{"compound": "α-cristobalite SiO2(101) with 4.9 single silanols per nm²", "system": "band of the torsion of OH bonded to Hf (one mode per cell) at the reacting site before the step Hf-O-H* + TiCl4 → Hf-O-TiCl3* + HCl (earlier: HfCl4 binds at O-H and loses Cl as HCl, then H2O replaces the grafted group's Cl with OH, releasing HCl (three times)), 1.6 nm² cell", "method": "r2SCAN+rVV10", "remark": "less sure, as it couples to atoms that were held", "participation of the named motion in the band [%]": 76}
{"compound": "bare Mo(110) surface", "system": "band of the rock of CH3 bonded to C (mixed with the C-C stretch of CH3 bonded to C; the 3rd highest in wavenumber of 3 such; 2 modes per cell) at the reacting site after the step AlMe2(OiPr) → AlMe(OiPr)* + Me*, supercell cross-section 1.1 nm²", "method": "r2SCAN+rVV10", "remark": "the product may have lower forms", "participation of the named motion in the band [%]": 63}
{"compound": "(0001)-oriented β-Si₃N₄ with 6.0 NH₂ and 6.0 NH surface species per nm²", "system": "band of the antisymmetric deformation of CH3 bonded to C (mixed with the antisymmetric deformation of CH3 bonded to N; 3 modes per cell) at the reacting site before the step N-Hf(NH2)(NEtMe)2* + NH3 → N-Hf(NH2)2(NEtMe)* + HNEtMe (earlier: Hf(NEtMe)4 binds at N-H and loses NEtMe as HNEtMe, then NH3 replaces the grafted group's NEtMe with NH2, releasing HNEtMe), supercell cross-section 1.5 nm²", "method": "r2SCAN+rVV10", "participation of the named motion in the band [%]": 68}
{"compound": "amorphous InGaZnO₄ surface with 6.9 OH groups per nm²", "system": "band of the In-O stretch of OH bonded to Ga and In (mixed with the Ga-O stretch of OH bonded to Ga and In; one mode per cell) at the reacting site after the step O-H* + AlMe3 → O-AlMe2* + CH4, supercell cross-section 1.2 nm²", "method": "r2SCAN+rVV10", "remark": "one small patch, and a learned potential made the glass; the product may have lower forms; less sure, as it couples to atoms that were held", "participation of the named motion in the band [%]": 55}
{"compound": "H₂S-covered zinc-blende ZnS(110) (one molecule per topmost Zn, degree of dissociation into SH and H equal to 1/3)", "system": "band of the wag of SH2 bonded to Zn (mixed with the rock of SH2 bonded to Zn; the higher in wavenumber of 2 such; one mode per cell) at the reacting site after the step S-H* + HfCl4 → S-HfCl3* + HCl, supercell cross-section 1.2 nm²", "method": "r2SCAN+rVV10", "remark": "the product may have lower forms", "participation of the named motion in the band [%]": 56}
{"compound": "bare InAs(110)", "system": "band of the rock of CH3 bonded to Si (mixed with the antisymmetric Si-C stretch of CH3 bonded to Si; the 3rd highest in wavenumber of 3 such; 2 modes per cell) at the reacting site after the step SiMe3(NMe2) → SiMe3* + NMe2*, supercell cross-section 1.6 nm²", "method": "r2SCAN+rVV10", "remark": "the product may have lower forms", "participation of the named motion in the band [%]": 73}
{"compound": "AlN(10-10), with one NH2 on each top Al and one H on each top N", "system": "band of the rock of NH2 bonded to Al (mixed with the Al-N stretch of NH2 bonded to Al; 2 modes per cell) at the reacting site after the step N-H* + MoO2Cl2 → N-MoO2Cl* + HCl, 0.9 nm² cell", "method": "r2SCAN+rVV10", "remark": "the product may have lower forms", "participation of the named motion in the band [%]": 63}
{"compound": "clean (100) face of silicon with p(2×2)-ordered buckled dimers", "system": "band of the rock of CH3 bonded to N (mixed with the bend of CH bonded to two C and Hf; antisymmetric N-C stretch of CH3 bonded to N; the 2nd highest in wavenumber of 3 such; 8 modes per cell) at the reacting site after the step HfCp(NMe2)3 → Hf(C5H5)(NMe2)2* + NMe2*, supercell cross-section 1.2 nm²", "method": "r2SCAN+rVV10", "remark": "the product may have lower forms", "participation of the named motion in the band [%]": 73}